Calculated properties

At the PBEsol level, the tetragonal SnSi2 (101) surface (I41/amd) (12.0 Å film with H-terminated surfaces) shows an EA of 3.84 eV. At the PBE+D3 level, the monoclinic Te2Se (100) surface (C2) (7.2 Å thick) shows an EA of 3.98 eV. According to r2SCAN, the (11-20) surface of MgCd2O3 (P3m1) (8.7 Å film) has an EA of 4.37 eV. At the WC level, the monoclinic GeZrO4 (010) surface (P21/m) (7.4 Å thick) shows an EA of 3.83 eV. According to WC, the zinc-blende boron phosphide (110) surface (F-43m) (14.4 Å thick) has an EA of 4.98 eV. According to PBE, the rhombohedral NbBiLi2O6 (11-20) surface (R-3) (10.3 Å thick) has an EA of 5.96 eV. At the PBE level, the (110) face of thortveitite (scandium disilicate) (15.4 Å thick) shows an EA of 3.20 eV. At the PBE+D3 level, the rhombohedral calcium nitride bromide (11-20) surface (R-3m) (3.7 Å thick) shows an EA of 1.68 eV. According to PBE, the (0001) face of ecandrewsite (zinc metatitanate) (18.8 Å thick) has an EA of 3.27 eV. At the LDA level, a nanosheet of CdI2-type magnesium iodide (number of layers: 2) shows an EA of 2.99 eV. At the HSE06@PBE level, the rhombohedral ZnK4P2 (11-20) surface (R-3m) (11.2 Å thick) shows an EA of 1.94 eV. At the r2SCAN+D3(BJ) level, a nanosheet of monoclinic Ga2PbGeTe2 (C2/m) (thickness 1 layer) shows an EA of 4.32 eV. At the r2SCAN+D3(BJ) level, the chalcopyrite Ga0.5Al0.5P (110) surface (3.9 Å thick) shows an EA of 3.69 eV. According to PBEsol, a sheet of Hf2TeSeS2 has an EA of 5.03 eV. According to PBE, the tetragonal NbTiO4 (100) surface (P-421m) (9.4 Å thick) has an EA of 4.41 eV. According to HSE06@PBE, the cubic carbon (110) surface (Fd-3m) (3.8 Å film with H-terminated surfaces) has an EA of 0.89 eV.